Calculated properties

## Te3SO12 (#4)
r²SCAN+D4 results
total magnetic moment per atom: 0.00 μB per atom